First-principles data

optB86b-vdW predicts that a 5-layer stack of BN in Ab Bc Cb Bc Ca stacking (sites lettered from the bottom, anions in capitals) (remark: not checked against measurements) has a spacing between the facing atomic planes of layers 1 and 2 (from the bottom) of 3.260 Å, a spacing between the facing atomic planes of layers 2 and 3 (from the bottom) of 3.263 Å, a spacing between the facing atomic planes of layers 3 and 4 (from the bottom) of 3.259 Å and a spacing between the facing atomic planes of layers 4 and 5 (from the bottom) of 3.255 Å.
rev-vdW-DF2 gives a 5-layer stack of WS2 in AbA BcB CbC AcA CaC stacking (stacking listed bottom to top, anions in uppercase) (remark: not checked against measurements) a spacing between the facing atomic planes of layers 1 and 2 (from the bottom) of 3.051 Å, a spacing between the facing atomic planes of layers 2 and 3 (from the bottom) of 3.055 Å, a spacing between the facing atomic planes of layers 3 and 4 (from the bottom) of 3.050 Å and a spacing between the facing atomic planes of layers 4 and 5 (from the bottom) of 3.056 Å.
DFT-LDA predicts that a 5-layer MoS$_2$ slab with the stacking sequence AbA-BaB-AcA-CbC-BcB (stacking listed bottom to top, anions in uppercase) (remark: not checked against measurements) has a spacing between the facing atomic planes of layers 1 and 2 (from the bottom) of 2.927 Å, a spacing between the facing atomic planes of layers 2 and 3 (from the bottom) of 2.896 Å, a spacing between the facing atomic planes of layers 3 and 4 (from the bottom) of 2.895 Å and a spacing between the facing atomic planes of layers 4 and 5 (from the bottom) of 2.925 Å.